Computed values

B2GP-PLYP-D3(BJ)//ωB97X-D3(BJ) run on gaseous W(PF3), name: (trifluorophosphine)tungsten (remark: the triplet is spin-contaminated, so the true gap may differ much; a ground state's spin is unsure) finished: quintet-to-triplet electronic energy change = 0.22 eV